[optB86b-vdW] Pt3NiCuAl3 in #146, palladium substituting for nickel (PdNi), site fraction 1/4 (remark: doubtful: it includes the strain energy of another functional's geometry): substitution energy E_sub = -0.6 eV